Computed values

Calculations on a film of orthorhombic BaBr2(001) on hexagonal MoSe2(0001) with r2SCAN+rVV10 with HSE06 band edges yield a valence band discontinuity ΔEv (positive if higher in BaBr2) of -1.09 eV and a conduction band discontinuity ΔEc (positive if higher in BaBr2) of 2.70 eV.
With r2SCAN+rVV10, we obtain for the trigonal Ta2C(01-11)/trigonal Si3N4(10-10) interface (remark: this method failed a lab check: work of separation) an interface separation energy of 3.11 J/m2.
With dielectric-dependent PBE0, we obtain for a film of Si0.8Be0.2O1.8 on 4H-SiC (remark: a learned potential made the glass) a calculated forbidden gap width of the dielectric of 9.291 eV.
With DFT (r2SCAN), we obtain for PbSi3 deposited on HfO2 (remark: a learned potential made the glass) a separated-electrode WF of 4.301 eV and an unrelaxed work of separation of 1.103 J/m2.
Calculations on the rhombohedral KNdS2(0001)/trigonal Ge2Sb2Te5(0001) interface with r2SCAN+rVV10 yield an interface separation energy of 0.23 J/m2, a shortest interatomic distance across the interface of 3.65 angstrom and an interface dipole of -1.58 eV.
With r2SCAN+rVV10, we obtain for the hexagonal NbAu2(10-10)/orthorhombic GeSe(100) interface a shortest interatomic distance across the interface of 2.56 angstrom and an interface dipole of -0.06 eV.
With r2SCAN+rVV10 with HSE06 band edges, we obtain for cubic GeTe(110) contacted by orthorhombic Ag3Sn(100) (remark: this method failed a lab check: a barrier's change between two metals on one substrate) an Ec − EF at the interface of 0.24 eV and an EF − Ev at the interface of 0.04 eV.
With r2SCAN+rVV10 with HSE06 band edges, we obtain for a PbFI/MoTe2 van der Waals heterostructure a conduction band discontinuity ΔEc (positive if higher in PbFI) of -0.522 eV.
Calculations on Ti3Cu4 on AlAs(001) with r2SCAN with HSE06 band edges (remark: this method failed its lab check) yield an Ec − EF at the interface of 0.85 eV and an EF − Ev at the interface of 1.14 eV.
Calculations on hexagonal WS2(0001) contacted by rhombohedral Zr3O(0001) with r2SCAN+rVV10 with HSE06 band edges (remark: this method failed a lab check: a barrier's change between two metals on one substrate) yield an Ec − EF at the interface of 0.64 eV and an EF − Ev at the interface of 0.86 eV.
Calculations on the H-terminated diamond(110)–ScNi2 interface with r2SCAN with HSE06 band edges (remark: this method failed its lab check) yield an Ec − EF at the interface of 4.33 eV and an EF − Ev at the interface of 0.97 eV.
Calculations on GeI2 on HfS3 with r2SCAN+rVV10 yield an interfacial binding energy (Eb) of 13.11 meV Å⁻², an interface spacing of 3.564 angstrom and an interface dipole of -0.009 eV.
Calculations on the interface between Pt3Sn(111) and tetragonal zirconia-structured ZrO2(101) with r2SCAN+rVV10 (remark: this method failed a lab check: a work of adhesion's change between two substrates) yield a work of interfacial separation per unit area of 0.91 J/m2, an adhesion work (no more than twice the surface energy of the metal) of 0.91 J/m2 and a wetting angle of 118 deg.
Calculations on the orthorhombic Ni2Si(101)/trigonal CaMg2N2(10-11) interface with r2SCAN+rVV10 (remark: this method failed a lab check: work of separation) yield an interface separation energy of 1.78 J/m2.
Calculations on the cubic Cu(100)/orthorhombic ZrO2(100) interface with r2SCAN+rVV10 yield a shortest interatomic distance across the interface of 2.01 angstrom and an interface dipole of 0.17 eV.
Calculations on a film of orthorhombic LaOS(201) on cubic GaSb(110) with r2SCAN+rVV10 with HSE06 band edges yield a valence band discontinuity ΔEv (positive if higher in LaOS) of -1.30 eV and a conduction band discontinuity ΔEc (positive if higher in LaOS) of 0.60 eV.